Simulation summary

We ran revPBE on monoclinic Cu₄InGaAl₂O₈ [P2/m] (remark: doubtful: it includes the strain energy of another functional's geometry) and found that its mixing enthalpy with respect to Pnnm Cu₂InAlO₄ and Pnnm Cu₂GaAlO₄ is 10.55 meV/atom.